Computed values

We ran rVV10 on monoclinic TaMnSe₃ in #11 and found that its crystal density is 7.376 g cm⁻³, its ⟨d_NN⟩ is 2.540 angstrom, its unit-cell parameter a is 7.013 angstrom, its b-axis length is 3.457 angstrom, its unit-cell edge length c is 9.364 angstrom and its conventional unit cell angle β is 110.3 degrees.
When hexagonal Ir₆MoTa in #187 is calculated with r²SCAN, the crystal density is 20.24 g cm⁻³, the ⟨d_NN⟩ is 2.721 angstrom, the unit-cell parameter a is 5.534 angstrom, the unit-cell edge length c is 4.425 angstrom and the mean distance d_avg of the 12 nearest atoms from the Mo site is 2.746 angstrom.
We ran r²SCAN on tetragonal PdHfSc₂ in #123 and found that its crystal density is 7.603 g cm⁻³, its ⟨d_NN⟩ is 2.923 angstrom, its unit-cell parameter a is 3.300 angstrom, its unit-cell edge length c is 7.518 angstrom and its mean distance d_avg of the 14 nearest atoms from the Hf site is 3.287 angstrom.
When monoclinic NiCo₃Fe in #11 is calculated with r²SCAN, the crystal density is 8.833 g cm⁻³, the ⟨d_NN⟩ is 2.443 angstrom, the unit-cell parameter a is 5.573 angstrom, the b-axis length is 3.516 angstrom, the unit-cell edge length c is 5.590 angstrom and the conventional unit cell angle β is 90.40 degrees.
We ran r²SCAN on PdNi2Si2 in I4/mmm and found that its crystal density is 7.166 g cm⁻³, its ⟨d_NN⟩ is 2.368 angstrom, its unit-cell parameter a is 3.594 angstrom, its unit-cell edge length c is 10.04 angstrom and its mean distance d_avg of the 8 nearest atoms from the Pd site is 2.783 angstrom.
When hexagonal Ga₃Pd₂ in #194 is calculated with r²SCAN, the crystal density is 8.234 g cm⁻³, the ⟨d_NN⟩ is 2.538 angstrom, the unit-cell parameter a is 3.807 angstrom, the unit-cell edge length c is 13.56 angstrom and the first-shell ⟨d⟩ at the Ga site is 2.801 angstrom.
When tetragonal HfCu₂MgTe₄ in #121 is calculated with r²SCAN, the crystal density is 5.846 g cm⁻³, the ⟨d_NN⟩ is 2.649 angstrom, the unit-cell parameter a is 6.228 angstrom, the unit-cell edge length c is 12.30 angstrom and the mean distance d_avg of the 4 nearest atoms from the Hf site is 2.738 angstrom.
When FePt3Co12 in P4/mmm is calculated with PBEsol, the crystal density is 12.24 g cm⁻³, the ⟨d_NN⟩ is 2.504 angstrom, the unit-cell parameter a is 3.577 angstrom, the unit-cell edge length c is 14.30 angstrom and the mean distance d_avg of the 12 nearest atoms from the Co site is 2.529 angstrom.